Simulation summary

crystal & symmetry & case & theory & remark & E$_f$ [eV atom⁻¹] & lab value \\
\hline
CFe$_2$Si$_2$Y$_2$ & C2/m & - & DFT-LDA & doubtful: it includes the strain energy of another functional's geometry & -0.8 & - \\
BaCa2Mg2In2 & R-3m & - & HSE06 hybrid DFT & doubtful: it includes the strain energy of another functional's geometry & -0.3 & - \\
Cu$_4$Pt$_5$ & I4/mmm & - & r2SCAN-L & doubtful: it includes the strain energy of another functional's geometry & -0.1 & - \\
Hf$_2$NbO$_8$Ti & Cmmm & - & MACE-MPA-0 (machine-learned potential) & - & -3.3 & - \\
Co$_6$Cu$_3$NiRu$_6$ & Fmm2 & - & HSE06 hybrid DFT & doubtful: it includes the strain energy of another functional's geometry & 0.2 & - \\
Cr$_3$Si$_4$ & I4/mmm & - & HSE06 hybrid DFT & doubtful: it includes the strain energy of another functional's geometry & 0.1 & - \\
Pd4NiAl5 & P4/mmm & - & DFT (PBEsol) & - & -0.8 & - \\
CaScBi2 & R-3m & - & r2SCAN meta-GGA & - & -0.8 & - \\
BaSbAs & P3m1 & - & r2SCAN+SOC & doubtful: it includes the strain energy of another functional's geometry & -0.9 & - \\
C$_3$CrMoW & P3m1 & - & MACE-MPA-0 (machine-learned potential) & - & 0.0 & - \\
HfN$_2$Ta & P$\bar{3}$m1 & - & r2SCAN+SOC & - & -1.2 & - \\
CaMnNiP2 (calcium manganese nickel phosphide) & I-4m2 & - & DFT-LDA & - & -0.9 & - \\
BrCa$_2$ClFH & I2$_1$2$_1$2$_1$ & - & HSE06+D3(BJ) & - & -2.5 & - \\
HS$_2$Ta & R3m & - & MACE-MPA-0+D3(BJ) (machine-learned potential) & - & -1.0 & - \\
orthorhombic NiSe$_2$ & - & - & MS-PBEl & doubtful: it includes the strain energy of another functional's geometry & -0.2 & NiSe2 (Pa-3): formation enthalpy -108.78 kJ/mol \\
CoMoTiV & P4mm & - & optB86b-vdW & doubtful: it includes the strain energy of another functional's geometry & -0.2 & - \\
MgMn2Rh3 & P4/mmm & - & HSE06 hybrid DFT & doubtful: it includes the strain energy of another functional's geometry & -0.5 & - \\
Heusler Ni$_2$SnZr & - & - & SevenNet-l3i5 (machine-learned potential) & - & -0.5 & - \\
AsB$_3$Ga$_2$InSb$_5$ & Pmm2 & - & BEEF-vdW & doubtful: it includes the strain energy of another functional's geometry & 0.3 & - \\
BrI$_5$IrLi$_2$ & Cm & - & rVV10 & - & -0.9 & - \\
GaRu$_3$ & P6$_3$/mmc & - & DFT-LDA & - & 0.1 & - \\
Mo$_2$NbP$_4$Ta & P3m1 & - & DFT (PBEsol) & - & -0.9 & - \\
O$_2$Si & P1 & - & r2SCAN meta-GGA & - & -3.0 & O2Si (alpha, P3121): formation enthalpy -910.94 kJ/mol (298 K) \\
As$_2$OS & P$\bar{1}$ & - & SCAN+rVV10 & - & -0.4 & - \\
Cu$_6$Ge$_2$InY$_6$ & C2/m & - & AM05 & doubtful: it includes the strain energy of another functional's geometry & -0.4 & - \\
TiNbWAl & F-43m & - & r2SCAN+SOC & - & -0.2 & - \\
La3Co2Si2N3 & I4/mmm & - & DFT (PBEsol) & - & -1.2 & - \\
CoGa$_4$IrSc$_2$ & Amm2 & - & BLYP & doubtful: it includes the strain energy of another functional's geometry & -0.5 & - \\
AlCuIrRu & P4mm & - & r2SCAN+D3(BJ) & - & -0.2 & - \\
Ca3Ag2F8 & P2/m & - & vdW-DF3-opt1 & doubtful: it includes the strain energy of another functional's geometry & -3.0 & - \\
Sn5CdSe6 & C2/m & - & optB88-vdW & doubtful: it includes the strain energy of another functional's geometry & -0.5 & - \\
HfPt$_4$S$_2$Se$_8$ & Cm & two-dimensional structure, thickness 1 layer & PET-OMat-S (machine-learned potential) & doubtful: it includes the strain energy of another functional's geometry & -0.6 & - \\